Computed values

crystal & symmetry & theory & result \\
\hline
Bi$_{4}$Sc$_{7}$Zr & I$\bar{4}$2m & DFT-HSE06 & DOS within ~0.4 eV of E$_{F}$ 0.619 states/eV per atom \\
Al$_{2}$Co$_{3}$Zr & P4/mmm & DFT-HSE06 & DOS within ~0.4 eV of E$_{F}$ 0.358 states/eV per atom \\
MnGe4 & Im-3m & TPSS & DOS within ~0.4 eV of E$_{F}$ 0.570 states/eV per atom; near-E$_{F}$ spin polarization 6.85 %; maximum spin magnetic moment on a single atom 2.648 μB \\
SnHfSe$_{2}$Te$_{2}$ & C2/m & HSE06+D3(BJ) & DOS within ~0.4 eV of E$_{F}$ 0.118 states/eV per atom \\